Calculations on Sn$_\text{Hf}$-O$_\text{i}$ in monoclinic HfO$_{2}$ (charge +1, spin 1/2, about C1 symmetry, nucleus: O with 1 O at 1.37 Å, 2 Hf at 2.16 to 2.26 Å and 1 Sn at 2.40 Å, 1.37 Å from the atom with the most spin) with hybrid DFT (HSE06) yield an isotropic part of the ¹⁷O hyperfine tensor of -18.6 MHz, an A$_{dip}$(¹⁷O) (A∥ = A$_{iso}$ + 2A_dip) of -31.3 MHz, a ¹⁷O NQCC of -15.5 MHz, a η$_{Q}$ of 0.25, a local spin population from Voronoi analysis of 0.153 electrons and a s-orbital spin population in the atom's PAW sphere of 0.003 electrons.